Computed values

Compound; Symmetry; System; Functional; Remark; Result
ordered In0.2Ga0.8As; No. 8; (010)-oriented surface, film thickness 8.1 Å; HSE12s; -; CBM depth below vacuum 3.8 eV
wurtz-stannite Cu2MgS4Si; -; Fe_Mg, 1 out of 4; LDA; -; calculated energy of the lowest unoccupied state relative to the highest occupied state 0.056 eV
wurtzite-derived beryllium silicon nitride; -; Cl_N (site 1 of 2), 6.25% Cl doping; HSE; -; "a 5.075 angstrom; b-axis lattice constant 5.792 angstrom; cell length c 4.759 angstrom; mean dopant–neighbour distance over the 4 closest atoms 2.228 angstrom; ΔV_atom/V_atom 5.573 %"
AgNi2Sn; -; (100)-cut slab, film thickness ca. 9 Å, {0001} surface in the underlying hexagonal setting; GGA-PBEsol; -; density of states within about 0.2 eV of the Fermi energy 0.732 states/eV per atom
C2SiTi3 MAX phase; -; Nb_Si, 1 out of 8; rev-vdW-DF2; -; density of states within about 0.4 eV of the Fermi energy 0.364 states/eV per atom
Ag3LaZn2; No. 191; Ag_Zn[0], simulation box of 36 atoms; optPBE-vdW; -; density of states within about 0.4 eV of the Fermi energy 0.580 states/eV per atom
CrHf2N4Zr; No. 47; -; r²SCAN; -; mean atomic volume 11 Å³ per atom
AuScY2; No. 44; (010)-oriented surface, film thickness 10.2 Å; r²SCAN; -; surface energy γ 1.0 J m-2
LuSn2; -; (001)-cut slab, ~8 Å thick; GGA-PBEsol; -; "a 4.320 angstrom; b-axis lattice constant 15.79 angstrom; average nearest-neighbor distance 3.008 angstrom; distance between the outermost atomic planes 6.689 angstrom"
Rb2Al3; I4/mmm; -; MACE-MPA-0 (machine-learned potential); -; "elastic constant C44 10.31 GPa; maximum zone-centre phonon frequency ω_max of the modelled cell 281.9 1/cm; Poisson's ratio (Hill) 0.226; longitudinal wave velocity of the polycrystalline aggregate 3.506 km/s; transverse sound velocity vt of the polycrystalline aggregate 2.086 km/s; Debye temperature from elastic wave velocities 216.5 K"
Au3Zn; No. 187; -; SevenNet-0 (machine-learned potential); without LO-TO splitting; highest phonon wavenumber at q = 0 (without LO–TO splitting) 200 1/cm
V7Co; I4/mmm; -; MEAM (force field); -; lowest q = 0 optical phonon frequency ν_opt (minus sign if imaginary) 130.7 1/cm